α-aluminium oxide, defect pair of a C substitutional on Al and a Ca substitutional on Al, charge -3, spin 1/2, about C1 symmetry, nucleus: O with 1 C at 1.46 Å and 3 Al at 1.88 to 2.07 Å, 1.46 Å from the atom with the most spin by r2SCAN on HSE06 geometries → electric quadrupole interaction constant eQV_zz/h of O-17 -6.20 MHz, atomic spin population (Voronoi partitioning) 0.053 electrons
monoclinic zirconium oxide (P2₁/c), Te substitutional on O, charge +1, spin 1/2, on the O site with 3 Zr at a mean 2.09 Å, about C1 symmetry, nucleus: O with 4 Zr at 2.18 to 2.30 Å and 1 O at 2.51 Å, 2.88 Å from the atom with the most spin by DD-PBE0 on HSE06 geometries (remark: this charge is never the stable one; the sign means little, as η is near 1) → electric quadrupole interaction constant eQV_zz/h of O-17 -0.68 MHz
ordered Hf₀.₅Zr₀.₅O₂ (Pc), defect pair of a Sr substitutional on Hf and a W substitutional on Hf, polar orthorhombic phase, Hf and Zr in alternate (001) planes, charge -2, spin 1, about C1 symmetry, nucleus: O with 1 W at 2.07 Å, 1 Hf at 2.13 Å and 1 Zr at 2.15 Å, 2.07 Å from the atom with the most spin by r2SCAN on HSE06 geometries (remark: the sign means little, as η is near 1) → electric quadrupole interaction constant eQV_zz/h of O-17 2.54 MHz
monoclinic hafnium dioxide (P2₁/c), defect pair of a F substitutional on O and an Y substitutional on Hf, charge -1, spin 1/2, on the O site with 3 Hf at a mean 2.08 Å, about C1 symmetry, nucleus: O with 4 Hf at 2.12 to 2.29 Å, 2.12 Å from the atom with the most spin by r2SCAN on HSE06 geometries → electric quadrupole interaction constant eQV_zz/h of O-17 0.32 MHz, atomic spin population (Voronoi partitioning) 0.085 electrons